First-principles data

We ran HSE on Sr3WO6 (P21/c) and found that its calculated smallest valence-to-conduction band separation at the same k-point is 4.79 eV, its volumetric mass density is 6.13 g/cm³ and its energy relative to the most stable decomposition products is -35 meV atom⁻¹.

We ran r2SCAN+rVV10 on trigonal MgBe4Te5 (magnesium beryllium telluride) (P3m1) and found that its net spin moment is 0.0 μB/atom.

We ran r2SCAN+rVV10 on monoclinic LiAcS2 (lithium actinium sulfide) (P21/c) and found that its net spin moment is 0.0 μB/atom.

We ran r²SCAN on the (100) surface of Pt3Ga5Ge (C2/c) (remark: on the PtGaGe side of (100), next to Ga and Ge) and found that its adsorption energy ΔE_ads of N2 dissociated into neighboring fragments, calculated with r2SCAN is 2.52 eV.

We ran r²SCAN on interstitial C in B20 NiSi (P213) and found that its C binding energy (one added atom) is -2.95 eV, its ΔV_rel(C_i) is 12.0 Å3 and its difference in total cell magnetic moment (with minus without one interstitial C atom) is 0.00 Bohr magnetons.

When the (110) surface plane of fluorite-type cobalt disilicide (NSP calculation) is calculated with r²SCAN, the surface energy σ is 2.0 J/m².

We ran r²SCAN on the (11-20) surface plane of aurihydrargyrumite (Au6Hg5) and found that its workfunction is 4.7 eV.

We ran GGA-PBEsol on the (210) surface plane of cubic Li-Mg-Pt-Al compound LiMgPtAl (F-43m) and found that its workfunction is 3.3 eV.

We ran r2SCAN+U on Ca5CuO6 (C2/m) and found that its volumetric mass density is 3.81 g/cm³ and its energy relative to the most stable decomposition products is 79 meV atom⁻¹.

We ran r²SCAN on hexagonal W5N6 (tungsten nitride) (P63/mcm) and found that its average volume per atom is 11 Å³/atom.

We ran r2SCAN+rVV10 on the (0001) surface of Zr4GaC2 (P63/mmc) and found that its workfunction is 4.6 eV.

When a neutral O vacancy in NiV2O6 (C2/c) (O-rich) is calculated with r2SCAN+U, the defect formation energy is 3.7 eV.